First-principles data

formula & space group & system & functional & remark & result \\
\hline
Sb2SeTe2 & - & neutral Sb vacancy (next to 6 Te) in a sheet, 35-atom cell & DFT-LDA & doubtful & work function 5.55 eV \\
ordered InSe₀.₅S₀.₅ & P6₃mc, No. 186 & - & r²SCAN+D3(BJ) & - & hole mass (harmonic mean over directions) 0.268 m_e \\